* Sr2Ni9Ga [Cmmm], substitutional aluminum on the gallium site, 1 out of 4: vdW-DF2 density of states within about 0.4 eV of the Fermi level 1.279 states/eV per atom, spin polarisation near the Fermi level -9.82 %, net spin moment of the cell 3.436 μB, largest spin moment on one atom 0.191 μB
* Mo2CoNiSi2 [R3m]: PBEsol density of states within about 0.2 eV of the Fermi level 1.017 states/eV per atom, shear modulus (Hill average) 66.57 GPa, Young's modulus (Hill average) 181.1 GPa, elastic constant C11 306.7 GPa, elastic constant C12 169.5 GPa, elastic constant C13 175.8 GPa
* Tl4Cr2F2I3Cl3 [C2]: HSE06 net moment 0.57 μB per atom
* Rb3NaBe2F8 [P-3m1], Li substituting for Be, 25% Li: AM05 net spin moment of the cell 1 μB, largest spin moment on one atom 0.217 μB
* ordered Mg0.25Cd0.25Zn0.5O [Cmmm], substitutional fluorine on the oxygen site (next to 2 Cd, 2 Mg and 2 Zn), 1 out of 16: HSE06 theoretical widest gap near the Fermi level 2.102 eV, theoretical gap between filled and empty levels 0.000 eV
* NiC2N2Se2 [C2/m]: rev-vdW-DF2 shear modulus (Hill average) 13.26 GPa, Young's modulus (Hill average) 33.94 GPa, largest spin moment on one atom 1.223 μB, Poisson's ratio (Hill average) 0.280
* Ba2SrZn2Ga2 [R-3m], neutral barium monovacancy, 28-atom cell, μ_i = μ_i(pure element): HSE06 (remark: doubtful: it includes the strain energy of another functional's geometry) defect formation energy 1.90 eV
* PdSe2 [Pa-3], Hf substituting for Pd, 1 in 8: PBEsol substitution energy -1.36 eV